According to HSE06 + SOC, hole carriers in O2 Pd1 [Pnnm] has a highest power factor over relaxation time (300 K) of 19 ×10¹⁰ W/(m K² s), a highest power factor over relaxation time (600 K) of 57 ×10¹⁰ W/(m K² s) and a highest power factor over relaxation time (900 K) of 76 ×10¹⁰ W/(m K² s).
According to r2SCAN + SOC, electrons in Ge7Si25 [P1] (remark: The undoped crystal's own electrons and holes change the coefficient by 10 μV/K or more up to 10¹⁹ per cm³ at 900 K, and the second set's often at heavier doping and lower temperature too. Those values hang on the gap, and on giving electrons and holes the same relaxation time. r2SCAN usually makes a gap too narrow. HSE06 gives these bands a gap of 1.04 eV) has a highest power factor over relaxation time (900 K) of 76 ×10¹⁰ W/(m K² s).
At the r2SCAN + SOC level, electrons in the conduction band of Ba1 Mg5 Si3 [Cmcm] (remark: The undoped crystal's own electrons and holes change the coefficient by 10 μV/K or more up to 10¹⁹ per cm³ at 300 K, up to 10²⁰ at 600 K and up to 10²⁰ at 900 K, and the second set's often at heavier doping and lower temperature too. Those values, of which some even have their sign reversed, hang on the overlap, and on giving electrons and holes the same relaxation time. r2SCAN can close a real gap. HSE06 gives these bands a gap of 0.07 eV) shows a highest power factor over relaxation time (with a coefficient of at least 100 microvolt per K, 600 K) of 26 ×10¹⁰ W/(m K² s).
According to HSE06 + SOC, hole carriers in Cd5 Se1 Te4 [P3m1] has a highest power factor over relaxation time (300 K) of 2.7 ×10¹⁰ W/(m K² s), a highest power factor over relaxation time (600 K) of 8.9 ×10¹⁰ W/(m K² s) and a highest power factor over relaxation time (900 K) of 17 ×10¹⁰ W/(m K² s).
At the r2SCAN + SOC level, holes in LuBiO3 [C2/c] (remark: The holes are so heavy that they may hop rather than move in bands, which the calculation assumes) shows a highest power factor over relaxation time (300 K) of 12 ×10¹⁰ W/(m K² s), a highest power factor over relaxation time (600 K) of 13 ×10¹⁰ W/(m K² s) and a highest power factor over relaxation time (900 K) of 12 ×10¹⁰ W/(m K² s).
According to HSE06 + SOC, electrons in MoTe2 [P-6m2] has a highest power factor over relaxation time (300 K) of 24 ×10¹⁰ W/(m K² s), a highest power factor over relaxation time (600 K) of 54 ×10¹⁰ W/(m K² s) and a highest power factor over relaxation time (900 K) of 74 ×10¹⁰ W/(m K² s).
At the r2SCAN + SOC level, electrons in the conduction band of Ba2 Si1 [Pnma] (remark: The undoped crystal's own electrons and holes change the coefficient by 10 μV/K or more up to 10¹⁸ per cm³ at 300 K, up to 10¹⁹ at 600 K and up to 10²⁰ at 900 K, and the second set's often at heavier doping and lower temperature too. Those values hang on the gap, and on giving electrons and holes the same relaxation time. r2SCAN usually makes a gap too narrow. HSE06 gives these bands a gap of 0.32 eV) shows a highest power factor over relaxation time (with a coefficient of at least 100 microvolt per K, 900 K) of 16 ×10¹⁰ W/(m K² s).
At the r2SCAN + SOC level, holes in Ba2LaTaO6 [P21/c] shows a highest power factor over relaxation time (900 K) of 39 ×10¹⁰ W/(m K² s).
At the r2SCAN + SOC level, electrons in WMoSe3S [P-6m2] (remark: The undoped crystal's own electrons and holes change the coefficient by 10 μV/K or more up to 10¹⁸ per cm³ at 600 K and up to 10¹⁹ at 900 K, and the second set's often at heavier doping and lower temperature too. Those values hang on the gap, and on giving electrons and holes the same relaxation time. r2SCAN usually makes a gap too narrow. HSE06 gives these bands a gap of 0.79 eV) shows a highest power factor over relaxation time (with a coefficient of at least 100 microvolt per K, 300 K) of 4.2 ×10¹⁰ W/(m K² s) and a highest power factor over relaxation time (with a coefficient of at least 100 microvolt per K, 600 K) of 8.3 ×10¹⁰ W/(m K² s).
At the HSE06 + SOC level, hole carriers in C₆H₆KNaO₇ [P-1] shows a highest power factor over relaxation time (900 K) of 21 ×10¹⁰ W/(m K² s).
According to HSE06 + SOC, hole carriers in Ni3 O8 Zn2 [C2/m] has a highest power factor over relaxation time (300 K) of 16 ×10¹⁰ W/(m K² s), a highest power factor over relaxation time (600 K) of 26 ×10¹⁰ W/(m K² s) and a highest power factor over relaxation time (900 K) of 27 ×10¹⁰ W/(m K² s).
At the r2SCAN + SOC level, holes in CdSe [P63mc] (remark: The undoped crystal's own electrons and holes change the coefficient by 10 μV/K or more up to 10¹⁸ per cm³ at 900 K, and the second set's often at heavier doping and lower temperature too. Those values hang on the gap, and on giving electrons and holes the same relaxation time. r2SCAN usually makes a gap too narrow. HSE06 gives these bands a gap of 1.43 eV) shows a highest power factor over relaxation time (900 K) of 30 ×10¹⁰ W/(m K² s).
At the r2SCAN + SOC level, electrons in the conduction band of Bi2 Ge2 S5 [P-3m1] (remark: The undoped crystal's own electrons and holes change the coefficient by 10 μV/K or more up to 10¹⁹ per cm³ at 600 K and up to 10²⁰ at 900 K, and the second set's often at heavier doping and lower temperature too. Those values, of which some even have their sign reversed, hang on the gap, and on giving electrons and holes the same relaxation time. r2SCAN usually makes a gap too narrow. HSE06 gives these bands a gap of 0.62 eV) shows a highest power factor over relaxation time (with a coefficient of at least 100 microvolt per K, 300 K) of 2.5 ×10¹⁰ W/(m K² s) and a highest power factor over relaxation time (with a coefficient of at least 100 microvolt per K, 900 K) of 18 ×10¹⁰ W/(m K² s).
According to HSE06 + SOC, hole carriers in F1 Na1 O4 S1 Zn1 [C2/c] has a highest power factor over relaxation time (300 K) of 13 ×10¹⁰ W/(m K² s), a highest power factor over relaxation time (600 K) of 20 ×10¹⁰ W/(m K² s) and a highest power factor over relaxation time (900 K) of 21 ×10¹⁰ W/(m K² s).
At the r2SCAN + SOC level, hole carriers in B2 Ga1 Rh5 Sc2 [P4/mbm] (remark: The undoped crystal's own electrons and holes change the coefficient by 10 μV/K or more up to 10²¹ per cm³ at 300 K, up to 10²¹ at 600 K and up to 10²¹ at 900 K, and the second set's often at heavier doping and lower temperature too. Those values hang on the overlap, and on giving electrons and holes the same relaxation time. r2SCAN can close a real gap) shows a highest power factor over relaxation time (600 K) of 19 ×10¹⁰ W/(m K² s) and a highest power factor over relaxation time (900 K) of 21 ×10¹⁰ W/(m K² s).
According to HSE06 + SOC, hole carriers in Ba3 Mo4 O16 Sr1 [P1] (remark: The holes are so heavy that they may hop rather than move in bands, which the calculation assumes) has a highest power factor over relaxation time (300 K) of 12 ×10¹⁰ W/(m K² s), a highest power factor over relaxation time (600 K) of 14 ×10¹⁰ W/(m K² s) and a highest power factor over relaxation time (900 K) of 14 ×10¹⁰ W/(m K² s).
At the HSE06 + SOC level, hole carriers in hexagonal ZnIn₂S₄ [P-3m1] shows a highest power factor over relaxation time (300 K) of 8.4 ×10¹⁰ W/(m K² s), a highest power factor over relaxation time (600 K) of 15 ×10¹⁰ W/(m K² s) and a highest power factor over relaxation time (900 K) of 21 ×10¹⁰ W/(m K² s).
At the HSE06 + SOC level, hole carriers in As4 Sn1 Te7 [P-3m1] shows a highest power factor over relaxation time (300 K) of 19 ×10¹⁰ W/(m K² s) and a highest power factor over relaxation time (600 K) of 25 ×10¹⁰ W/(m K² s).
At the HSE06 + SOC level, electrons in the conduction band of Fe1 Ru1 Te4 [P2/m] shows a highest power factor over relaxation time (with a coefficient of at least 100 microvolt per K, 300 K) of 25 ×10¹⁰ W/(m K² s).
At the r2SCAN + SOC level, hole carriers in As1 Bi3 Te6 [R3m] (remark: The undoped crystal's own electrons and holes change the coefficient by 10 μV/K or more up to 10¹⁹ per cm³ at 300 K, up to 10²⁰ at 600 K and up to 10²⁰ at 900 K, and the second set's often at heavier doping and lower temperature too. Those values, of which some even have their sign reversed, hang on the gap, and on giving electrons and holes the same relaxation time. r2SCAN usually makes a gap too narrow. HSE06 gives these bands a gap of 0.07 eV) shows a highest power factor over relaxation time (300 K) of 12 ×10¹⁰ W/(m K² s) and a highest power factor over relaxation time (600 K) of 19 ×10¹⁰ W/(m K² s).
At the r2SCAN + SOC level, electrons in the conduction band of As2 S4 Sn3 Te2 [R-3m] (remark: The undoped crystal's own electrons and holes change the coefficient by 10 μV/K or more up to 10¹⁸ per cm³ at 300 K, up to 10¹⁹ at 600 K and up to 10²⁰ at 900 K, and the second set's often at heavier doping and lower temperature too. Those values, of which some even have their sign reversed, hang on the gap, and on giving electrons and holes the same relaxation time. r2SCAN usually makes a gap too narrow. HSE06 gives these bands a gap of 0.18 eV) shows a highest power factor over relaxation time (with a coefficient of at least 100 microvolt per K, 300 K) of 3.3 ×10¹⁰ W/(m K² s) and a highest power factor over relaxation time (with a coefficient of at least 100 microvolt per K, 600 K) of 31 ×10¹⁰ W/(m K² s).
According to HSE06 hybrid DFT, hole carriers in Bi2 Ca1 O4 [C2/c] has a highest power factor over relaxation time (300 K) of 4.6 ×10¹⁰ W/(m K² s), a highest power factor over relaxation time (600 K) of 6.3 ×10¹⁰ W/(m K² s) and a highest power factor over relaxation time (900 K) of 7.3 ×10¹⁰ W/(m K² s).
According to HSE06 + SOC, electrons in B6C [R-3m] has a highest power factor over relaxation time (300 K) of 6.0 ×10¹⁰ W/(m K² s), a highest power factor over relaxation time (600 K) of 11 ×10¹⁰ W/(m K² s) and a highest power factor over relaxation time (900 K) of 15 ×10¹⁰ W/(m K² s).
At the r2SCAN + SOC level, hole carriers in Al2 Mg1 O16 Si6 [P1] (remark: The holes are so heavy that they may hop rather than move in bands, which the calculation assumes) shows a highest power factor over relaxation time (300 K) of 2.9 ×10¹⁰ W/(m K² s) and a highest power factor over relaxation time (600 K) of 2.9 ×10¹⁰ W/(m K² s).